{"compound": "Sn₂PdMg₄", "space_group": "Cmmm", "method": "r2SCAN", "wavelength of the reflectance dip [nm]": 700, "R_min at the reflectivity dip [%]": 53}
{"compound": "AlCr₃Hf₂", "space_group": "R3̄m", "method": "r2SCAN", "elastic tensor component C11 [GPa]": 161, "elastic tensor component C12 [GPa]": 44.2, "elastic tensor component C13 [GPa]": 55.1, "elastic tensor component C33 [GPa]": 212, "elastic tensor component C44 [GPa]": 77.3, "elastic tensor component C14 [GPa]": 12.4}